First-principles data

freestanding anatase-phase (I41/amd) TiO2 nanosheet with (101) faces and 6 cation layers, 2×1 cell, bare, doped with 1 Ge for Ti per 39 Å² cell, dopants in the second cation layer
functional: r2SCAN+rVV10
remark: not checked against measurements
mean effective coordination number (ECoN) of Ge: 6.0
mean Ge–ligand bond length: 1.888 Å
average Bader charge on the germanium atoms: 2.58 e
mean change of the bond vectors well away from the dopants: 0.01 Å